{"formula": "amorphous mixed oxide of indium, gallium and zinc in the atomic proportions 4:2:3", "case": "O atom (of those within 4 Å) whose 1s level changes most at an O vacancy (charge +2)", "xc": "r2SCAN with a full core hole", "remark": "such values missed their lab check; a learned potential made the glass; some sites aren't minima in HSE06; some sites include a lasting rearrangement of the glass", "normalized first moment of the O K-edge XAS over 528–548 eV (1 eV broadening, energy axis aligned to the experimental ZnO peak, highest of 16 sites) [eV]": 539.00, "O K-edge centroid scatter (1σ, 16 sites) [eV]": 0.32, "E_onset(defect) − E_onset(defect-free) for the O K edge of the same atom, averaged over 16 sites [eV]": -0.06, "O K-edge absorption onset shift relative to the same atom without the defect, minimum over 16 sites [eV]": -0.89, "shift of the O K-edge absorption threshold with respect to the same atom in the absence of the defect, maximum across 16 sites [eV]": 0.83, "standard deviation (1σ) of the O K-edge absorption onset shift over 16 sites [eV]": 0.45}
{"formula": "amorphous mixed oxide of indium, gallium and zinc in the atomic proportions 2:1:2", "case": "O atom (of those within 4 Å) whose 1s level changes most at an O vacancy (charge +2)", "xc": "LAK with a full core hole on r2SCAN geometries", "remark": "such values missed their lab check; a learned potential made the glass; some sites include a lasting rearrangement of the glass", "normalized first moment of the O K-edge XAS over 528–548 eV (1 eV broadening, energy axis aligned to the experimental ZnO peak, highest of 16 sites) [eV]": 538.71, "O K-edge centroid scatter (1σ, 16 sites) [eV]": 0.22, "E_onset(defect) − E_onset(defect-free) for the O K edge of the same atom, averaged over 16 sites [eV]": -0.32, "O K-edge absorption onset shift relative to the same atom without the defect, minimum over 16 sites [eV]": -1.38, "shift of the O K-edge absorption threshold with respect to the same atom in the absence of the defect, maximum across 16 sites [eV]": 0.14, "standard deviation (1σ) of the O K-edge absorption onset shift over 16 sites [eV]": 0.43}
{"formula": "amorphous mixed oxide of indium, gallium and zinc in the atomic proportions 4:1:1", "case": "hydroxyl's O at interstitial H (charge +1)", "xc": "r2SCAN with a full core hole", "remark": "such values missed their lab check; a learned potential made the glass; some sites aren't minima in HSE06; some sites include a lasting rearrangement of the glass", "intensity-weighted mean energy of the O K-edge absorption from 528 to 548 eV, averaged over the 5 sites bonded to 2 indium and 1 zinc atoms, with 1 eV broadening and calibration to the measured peak of ZnO [eV]": 539.37, "intensity-weighted mean energy of O K-edge absorption in the 528–548 eV range, averaged over the 5 sites where the absorber bonds to 3 In, with spectra broadened by 1 eV and calibrated to the measured peak of ZnO [eV]": 539.29, "E_onset(defect) − E_onset(defect-free) for the O K edge of the same atom, averaged over 16 sites [eV]": 1.92, "O K-edge absorption onset shift relative to the same atom without the defect, minimum over 16 sites [eV]": 1.11, "shift of the O K-edge absorption threshold with respect to the same atom in the absence of the defect, maximum across 16 sites [eV]": 2.31, "standard deviation (1σ) of the O K-edge absorption onset shift over 16 sites [eV]": 0.36}
{"formula": "amorphous oxide of In and Zn in the atomic ratio 1:3", "case": "O atom (of those within 4 Å) whose 1s level changes most at an O vacancy (charge +2)", "xc": "LAK with a full core hole on r2SCAN geometries", "remark": "such values missed their lab check; a learned potential made the glass; some sites include a lasting rearrangement of the glass", "intensity-weighted mean energy of the O K-edge absorption from 528 to 548 eV, averaged over the 6 sites bonded to 1 indium and 3 zinc atoms, with 1 eV broadening and calibration to the measured peak of ZnO [eV]": 538.51, "intensity-weighted mean energy of O K-edge absorption in the 528–548 eV range, averaged over the 3 sites where the absorber bonds to 4 Zn, with spectra broadened by 1 eV and calibrated to the measured peak of ZnO [eV]": 538.45, "E_onset(defect) − E_onset(defect-free) for the O K edge of the same atom, averaged over 16 sites [eV]": -0.29, "O K-edge absorption onset shift relative to the same atom without the defect, minimum over 16 sites [eV]": -1.20, "shift of the O K-edge absorption threshold with respect to the same atom in the absence of the defect, maximum across 16 sites [eV]": 0.44, "standard deviation (1σ) of the O K-edge absorption onset shift over 16 sites [eV]": 0.43}
{"formula": "amorphous mixed oxide of indium, gallium and zinc in the atomic proportions 5:1:3", "case": "random O atom, defect-free", "xc": "LAK with a full core hole on r2SCAN geometries", "remark": "such values missed their lab check; a learned potential made the glass", "intensity-weighted mean energy of O K-edge absorption in the 528–548 eV range, averaged over the 4 sites where the absorber bonds to 3 In, with spectra broadened by 1 eV and calibrated to the measured peak of ZnO [eV]": 538.27, "intensity-weighted mean energy of the O K-edge absorption from 528 to 548 eV, averaged over the 5 sites bonded to 3 indium and 1 zinc atoms, with 1 eV broadening and calibration to the measured peak of ZnO [eV]": 538.24}
{"formula": "melt-quenched amorphous InGaZnO4 (quench rate 3 K/ps)", "case": "O atom (of those within 4 Å) whose 1s level changes most at an O vacancy (charge 0)", "xc": "r2SCAN with half a core hole", "remark": "such values missed their lab check; a learned potential made the glass; some sites include a lasting rearrangement of the glass", "E_centroid (O K-edge XAS, 528–548 eV, 1 eV broadening, calibrated to expt. ZnO peak, avg. of 16 sites) [eV]": 538.76, "lowest O K-edge XAS centroid among 16 sites (528–548 eV window, 1 eV broadening, aligned to the experimental peak of ZnO) [eV]": 537.94, "normalized first moment of the O K-edge XAS over 528–548 eV (1 eV broadening, energy axis aligned to the experimental ZnO peak, highest of 16 sites) [eV]": 539.35, "O K-edge centroid scatter (1σ, 16 sites) [eV]": 0.36, "intensity-weighted mean energy of the O K-edge absorption from 528 to 548 eV, averaged over the 3 sites bonded to 2 gallium and 2 zinc atoms, with 1 eV broadening and calibration to the measured peak of ZnO [eV]": 538.71, "center of gravity of the O K-edge absorption from 528 to 548 eV (mean of the 5 sites coordinated to 1 In, 1 Ga and 1 Zn, with 1 eV broadening, energy scale calibrated to the measured ZnO peak) [eV]": 538.84}
{"formula": "amorphous mixed oxide of indium, gallium and zinc in the atomic proportions 3:1:2", "case": "random O atom, defect-free", "xc": "r2SCAN with a full core hole", "remark": "such values missed their lab check; a learned potential made the glass", "E_centroid (O K-edge XAS, 528–548 eV, 1 eV broadening, calibrated to expt. ZnO peak, avg. of 32 sites) [eV]": 538.44, "lowest O K-edge XAS centroid among 32 sites (528–548 eV window, 1 eV broadening, aligned to the experimental peak of ZnO) [eV]": 538.07, "normalized first moment of the O K-edge XAS over 528–548 eV (1 eV broadening, energy axis aligned to the experimental ZnO peak, highest of 32 sites) [eV]": 539.03, "O K-edge centroid scatter (1σ, 32 sites) [eV]": 0.23, "intensity-weighted mean energy of O K-edge absorption in the 528–548 eV range, averaged over the 4 sites where the absorber bonds to 3 In, with spectra broadened by 1 eV and calibrated to the measured peak of ZnO [eV]": 538.41, "intensity-weighted mean energy of the O K-edge absorption from 528 to 548 eV, averaged over the 8 sites bonded to 3 indium and 1 zinc atoms, with 1 eV broadening and calibration to the measured peak of ZnO [eV]": 538.33}
{"formula": "amorphous mixed oxide of indium, gallium and zinc in the atomic proportions 1:1:2", "case": "O atom (of those within 4 Å) whose 1s level changes most at an O vacancy (charge 0)", "xc": "r2SCAN with half a core hole", "remark": "such values missed their lab check; a learned potential made the glass; some sites may ionize in a larger cell; some sites aren't minima in HSE06; some sites include a lasting rearrangement of the glass", "normalized first moment of the O K-edge XAS over 528–548 eV (1 eV broadening, energy axis aligned to the experimental ZnO peak, highest of 16 sites) [eV]": 539.11, "O K-edge centroid scatter (1σ, 16 sites) [eV]": 0.28, "E_onset(defect) − E_onset(defect-free) for the O K edge of the same atom, averaged over 16 sites [eV]": -0.14, "O K-edge absorption onset shift relative to the same atom without the defect, minimum over 16 sites [eV]": -0.91, "shift of the O K-edge absorption threshold with respect to the same atom in the absence of the defect, maximum across 16 sites [eV]": 0.67, "standard deviation (1σ) of the O K-edge absorption onset shift over 16 sites [eV]": 0.47}